Calculated properties

Task: estimate the ωB97X-D3(BJ) result for gaseous PtF3⁺ (triplet, cation of: platinum trifluoride) (remark: a ground state's spin is unsure).
Answer: shortest Pt-F distance (center to ligand) 1.784 Å, longest Pt-F distance (center to ligand) 1.820 Å, smallest F-Pt-F angle 97 degrees and largest F-Pt-F angle 166 degrees